DFT results

Crystal, System, Functional, Remark, Result
(V_O + H) near the interface of GaN(0001) with overlying Al2O3, "interface 1 between GaN (Ga face, (0001)) and amorphous Al2O3, 2.7 Å into the Al2O3", HSE, one site in one model; includes a wider rearrangement of the stack; a lower structure may be missing; the passivant doesn't stay bonded at the defect; its depth differs with its charge; not checked against measurements, binding energy (positive if bound) relative to a free H atom (Fermi level at the VBM of GaN) 3.41 eV; binding energy (positive if bound) relative to a free H atom (Fermi level at mid-gap of GaN) 1.81 eV
P on Si's site with added H near the interface of SiO2 on Si0.75Ge0.25(001) strained to Si, 3.5 Å into the Si0.75Ge0.25 from interface 1, r²SCAN, one site in one model; not checked against measurements, binding energy (positive if bound) relative to a free H atom (charge +1 before and after) 0.99 eV
P replacing one Si atom near the interface of the HfO2/Si(001) stack after H addition, "0.4 Å inside the Si from interface 1, where its top (001) surface meets HfO2", r²SCAN, one site in one model; the passivant doesn't stay bonded at the defect; includes a wider rearrangement of the stack; not checked against measurements, binding energy (positive if bound) relative to a free H atom (charge -1 before and after) 1.06 eV
O vacancy with added H near the amorphous La2O3/amorphous SiO2 interface, 0.3 angstroms inside the SiO2 (amorphous) from interface 1, HISS, one site in one model; includes a wider rearrangement of the stack; its depth differs with its charge; not checked against measurements, binding energy (positive if bound) relative to a free H atom (Fermi level at the CBM of amorphous La2O3) 3.13 eV
Sn_In + H near the interface of amorphous HfO2 on amorphous In3GaZn2O8, 1.5 angstroms inside the In3GaZn2O8 (amorphous) from interface 1, r²SCAN, one site in one model; its depth differs with its charge; not checked against measurements, binding energy (positive if bound) relative to a free H atom (charge +1 before and after) 2.32 eV